Simulation summary

BiTlO2 (Pm); HSE06; calculated band gap: 2.5 eV
Rb3WO3F3 (R3); r²SCAN; calculated band gap: 5.0 eV
cubic perovskite PdSrH3, spin polarization neglected; r²SCAN; calculated band gap: 0.0 eV
In4AuIrLi (P4/mmm); GGA-PBE; calculated band gap: 0.0 eV
ZrCaN2 (R-3m); DD-r2SCANH with spin-orbit coupling; calculated band gap: 1.5 eV
LaAsTe (Pnma); HSE06; calculated band gap: 0.4 eV
Bi3TeCl7 (P3m1); HSE06+D3; calculated band gap: 3.0 eV
Au2Pt (I4/mmm); r²SCAN; calculated band gap: 0.0 eV